Formula & System & Theory & Remark & Result \\
\hline
pristine Mo(110) & one impact of a neutral 35 eV Ar atom, normal incidence, aimed 0.1 Å from the topmost Mo atom, impact parameters 0.10 Å to top-layer Mo and 1.47 Å to Mo lying 2.1 Å below the top, slab temperature 0 K, depth measured from the topmost host atom (negative above it) & r2SCAN molecular dynamics & one trajectory, not a mean & kinetic energy carried by the projectile 34.5 fs into the trajectory 7.23 eV; kinetic energy carried by the projectile 44.6 fs into the trajectory 8.35 eV; kinetic energy carried by the projectile 54.7 fs into the trajectory 8.59 eV; kinetic energy carried by the projectile 64.8 fs into the trajectory 8.63 eV \\
HfO2(-111) (monoclinic, clean surface) & one impact of a neutral 25 eV He atom, perpendicular impact on a slab at 0 K, lateral offsets of 0.80 Å from O lying 1.2 Å below the uppermost host atom and 1.59 Å from Hf lying 1.2 Å below it, depth negative above that atom & r2SCAN molecular dynamics & the total energy wasn't well conserved; one trajectory, not a mean & kinetic energy carried by the projectile 319.2 fs into the trajectory 0.10 eV \\
amorphous SiO2 with fluorine, reconstructed & one impact of a neutral 50 eV Ar atom, incident at 30° from the normal, on a line that passes 1.22 Å from F at the top and 0.88 Å from O 3.1 Å below the top, slab at 0 K, depths below the host's highest atom, negative above it & r2SCAN molecular dynamics & one trajectory, not a mean; a learned potential made the glass & kinetic energy carried by the projectile 0.8 fs into the trajectory 50.00 eV; kinetic energy carried by the projectile 5 fs into the trajectory 49.89 eV; kinetic energy carried by the projectile 9.2 fs into the trajectory 48.80 eV; kinetic energy carried by the projectile 13.5 fs into the trajectory 43.70 eV; kinetic energy carried by the projectile 18.2 fs into the trajectory 37.77 eV; kinetic energy carried by the projectile 23 fs into the trajectory 38.62 eV \\
initially bare Si(100), with buckled dimers (p(2×2)), after adding 13.5 F per nm² & one impact of a neutral 15 eV Ar atom, incident along the normal, on a line that passes 0.72 Å from F 1.0 Å above the top and 1.81 Å from Si 0.2 Å below the top, slab at 0 K, depths below the host's highest atom, negative above it & r2SCAN molecular dynamics & one trajectory, not a mean & kinetic energy carried by the projectile 80.7 fs into the trajectory 0.77 eV; kinetic energy carried by the projectile 113.7 fs into the trajectory 0.71 eV; kinetic energy carried by the projectile 146.6 fs into the trajectory 0.83 eV; kinetic energy carried by the projectile 206.5 fs into the trajectory 0.96 eV; kinetic energy carried by the projectile 236.5 fs into the trajectory 0.97 eV \\
bare amorphous Al2O3 & one impact of a neutral 35 eV Ar atom, incident along the normal, aimed at a point 0.1 Å from the highest Al atom, on a line that passes 0.10 Å from Al 0.5 Å below the top and 1.69 Å from O at the top, slab at 0 K, depths below the host's highest atom, negative above it & r2SCAN molecular dynamics & one trajectory, not a mean; a learned potential made the glass & kinetic energy carried by the projectile 71.3 fs into the trajectory 1.39 eV; kinetic energy carried by the projectile 95.1 fs into the trajectory 1.41 eV; kinetic energy carried by the projectile 120.7 fs into the trajectory 1.40 eV \\
clean Si0.5Ge0.5(100) with the p(2×2) buckled-dimer reconstruction & one impact of a neutral 15 eV Ar atom, normally incident, offset 0.1 Å from the centre of the widest interatomic gap at the top, straight-line path 0.51 Å from one Ge 2.9 Å below the top and 1.52 Å from a second Ge 4.3 Å below the top, Ts = 0 K, depth positive into the host from its highest atom, negative above & r2SCAN molecular dynamics & one trajectory, not a mean & kinetic energy carried by the projectile 48.7 fs into the trajectory 2.50 eV; kinetic energy carried by the projectile 63.6 fs into the trajectory 3.74 eV; kinetic energy carried by the projectile 91.8 fs into the trajectory 3.84 eV; kinetic energy carried by the projectile 121.5 fs into the trajectory 4.51 eV; kinetic energy carried by the projectile 161 fs into the trajectory 5.30 eV; kinetic energy carried by the projectile 186.6 fs into the trajectory 5.36 eV \\
pristine W(110) & one impact of a neutral 5 eV Cl atom, incident at 90° to the surface plane, undeflected path 0.87 and 0.84 Å from W atoms at the top and 2.1 Å below it, respectively, target temperature 0 K, depth increasing inward from the highest host atom & r2SCAN molecular dynamics & the total energy wasn't well conserved; one trajectory, not a mean & kinetic energy carried by the projectile 1.3 fs into the trajectory 6.72 eV; kinetic energy carried by the projectile 11.4 fs into the trajectory 7.72 eV; kinetic energy carried by the projectile 20.9 fs into the trajectory 8.42 eV; kinetic energy carried by the projectile 32.9 fs into the trajectory 2.75 eV; kinetic energy carried by the projectile 34.9 fs into the trajectory 2.09 eV; kinetic energy carried by the projectile 46.4 fs into the trajectory 5.69 eV \\
bare Ge(100) p(2x2) slab with tilted dimers & one impact of a neutral 50 eV Ar atom, normally incident, offset 0.1 Å from the centre of the widest interatomic gap at the top, straight-line path 1.88 Å from one Ge 1.6 Å below the top and 0.26 Å from a second Ge 3.0 Å below the top, Ts = 0 K, depth positive into the host from its highest atom, negative above & r2SCAN molecular dynamics & one trajectory, not a mean & kinetic energy carried by the projectile 0.8 fs into the trajectory 50.03 eV; kinetic energy carried by the projectile 5 fs into the trajectory 50.00 eV; kinetic energy carried by the projectile 9.2 fs into the trajectory 49.82 eV; kinetic energy carried by the projectile 13.4 fs into the trajectory 49.07 eV; kinetic energy carried by the projectile 17.7 fs into the trajectory 46.56 eV; kinetic energy carried by the projectile 22.1 fs into the trajectory 39.93 eV \\